| formula | system | method | result |
|---|---|---|---|
| intermediate minimum along the reaction coordinate for Al–N scission by HCl in the water-solvated AlN model cluster AlF2(H2O)-NHAl(OH)2(H2O) | 3 further explicit waters, etchant at 1 mol/L, its parts already together, a path on which the metal first binds the new group; at this point: with the bond whole and a new group other than water on the metal | ωB97M-V/SMD//B3LYP-D4 | bond order (Wiberg) of the Al–N linkage to the departing fragment 0.41; charge of the central Al in Knizia's intrinsic atomic orbital scheme 1.36 e; leaving-nitrogen IAO charge -1.03 e; WBI(Al–Cl, new bond) 0.60 |
| third TS in the Al-N bond-breaking reaction between HF2⁻(aq) and the AlN model cluster AlCl2(H2O)-NHAl(OH)2(H2O) | 3 further explicit waters, etchant at 1 mol/L, a path on which the metal first binds the new group; at this point: Al-N breaks | ωB97M-V/SMD//B3LYP-D4 | bond order (Wiberg) of the Al–N linkage to the departing fragment 0.06; charge of the central Al in Knizia's intrinsic atomic orbital scheme 1.25 e; leaving-nitrogen IAO charge -1.09 e |